Calculated properties

[DFT-PBEsol] enargite-type Cu3SbS4, tellurium on the sulfur site (TeS) (site 3 of 3), 1/16 substitution: energy of substitution = 0.77 eV
[DFT (r2SCAN)] Ta3V3CrGa in R3: calculated density = 11.31 g/cc, mean distance to the closest neighbouring atom = 2.485 Å, a = 6.970 Å, c-axis length = 8.556 Å, mean bond length at the V site for 14-fold coordination = 2.863 Å, mean bond length at the Ta site for 14-fold coordination = 2.870 Å
[DFT (r2SCAN)] VRh5 in Cmmm, (010) surface, 22.5 Å film: average DOS within approximately ±0.2 eV of the Fermi level = 0.846 states/eV per atom
[DFT-PBEsol] SnGe4Se4Te in R3m: heat of formation = -0.24 eV atom⁻¹
[DFT (r2SCAN)] Pd7Cu4In in P-1, neutral palladium-on-copper antisite (PdCu) (next to 3 Cu and 9 Pd), 24 atoms per supercell, pure elements as reference: formation energy E_f = 0.01 eV
[PET-OMAD-S (machine-learned potential)] HfTeSe4, sulfur on the selenium site (SSe) (next to 2 Hf and 1 Te) in a sheet, 1/24 substitution: energy of substitution = -0.29 eV
[LAK] wolframite-type MgWO4 in P2/c, (001) surface plane, t_film = 7.4 Å (remark: doubtful: it includes the strain energy of another functional's geometry): surface energy σ = 1.38 J/m2
[DFT-PBEsol] Cs2Pb2STe2 in C2/m: atomic volume = 42.6 Å³ per atom
[hybrid DFT (HSE06)] SrGeSe3 in C2/m, (001) surface plane, t_film = 18.8 Å: theoretical min. direct gap = 2.476 eV
[r2SCAN+rVV10] ZnCu2Ag12 in Immm (remark: doubtful: it includes the strain energy of another functional's geometry): heat of formation = 0.04 eV atom⁻¹
[hybrid DFT (HSE06)] ScPd5Si in P4/mmm, neutral palladium vacancy (VPd) (12-fold site), calculated in a cell of 28 atoms: average DOS within approximately ±0.4 eV of the Fermi level = 0.166 states/eV per atom
[r2SCAN+D3(BJ)] Sn3S2Se4 in P-3m1: a = 3.772 Å, c-axis length = 18.46 Å
[optPBE-vdW] SrMg2PtGe in I4mm, Ag substituting for Mg, 1 in 10: average DOS within approximately ±0.4 eV of the Fermi level = 0.470 states/eV per atom
[hybrid DFT (HSE06)] spinel Mg2VO4, gallium on the vanadium site (Ga_V), 1/4 substitution: net μ_spin per cell = 2 μ_B, maximum local spin moment = 0.938 μ_B
[DFT-PBEsol] Zr2CSi in Pmn21: average DOS within approximately ±0.2 eV of the Fermi level = 0.338 states/eV per atom
[PET-OMAD-S (machine-learned potential)] Ti2NbMoSe8 in P1, sulfur on the selenium site (SSe) (site 1 of 4), 1/32 substitution (remark: doubtful: it includes the strain energy of another functional's geometry): energy of substitution = -0.37 eV
[r2SCAN+D3(BJ)-ATM] Mg2IrAl3 in P63/mmc, (10-10) surface, 13.6 Å film: average DOS within approximately ±0.2 eV of the Fermi level = 0.383 states/eV per atom
[DFT-PBEsol] MgHgZn2Se2S2 in Cm: polycrystalline longitudinal sound velocity = 4.108 km/s, S-wave velocity of the polycrystalline material = 2.005 km/s, elastic Debye temperature θD = 235.6 K
[DFT (r2SCAN)] Ba2MoO4 in I4/mmm, (001) surface plane, t_film = 13.5 Å: mean distance to the closest neighbouring atom = 2.238 Å, film thickness t from the outermost nuclear positions = 10.95 Å, minimum nearest-neighbour distance = 1.994 Å
[vdW-DF2] ZrV2 in P6_3/mmc, (10-10) surface plane, t_film = 13.4 Å (remark: doubtful: it includes the strain energy of another functional's geometry): surface energy σ = 1.83 J/m2
[hybrid DFT (HSE06)] WPt5Cu4 in P4/mmm, (110) surface plane, t_film = 7.8 Å (remark: doubtful: it includes the strain energy of another functional's geometry): surface energy σ = 2.07 J/m2
[DFT (r2SCAN)] Ba2Ir3AgSn4 in P-4m2, neutral Ir interstitial, 30-atom cell (remark: doubtful: the result may have an error that comes from the set-up or the analysis): maximum atomic displacement in the host lattice = 2.627 Å
[rVV10] TaMoS2Te2 in Pm, sheet, 2 layers (remark: doubtful): work function Φ = 5.13 eV
[hybrid DFT (HSE06)] ordered TiGe0.5Si1.5 in Pmm2, (110) surface plane, t_film = 9.0 Å (remark: doubtful): average DOS within approximately ±0.2 eV of the Fermi level = 0.447 states/eV per atom